Calculated properties

We ran rev-vdW-DF2 on WTe3O12 (Pmm2, No. 25) and found that its ΔHf is -1.03 eV atom⁻¹.
When Pb3SO6 (Cmcm, No. 63) is calculated with LDA (remark: doubtful: it includes the strain energy of another functional's geometry), the ΔHf is -1.54 eV atom⁻¹. Experimentally, Pb3SO6 (phase not stated) has a formation enthalpy of -344 kcal/mol, or -1.49 eV/atom (298 K).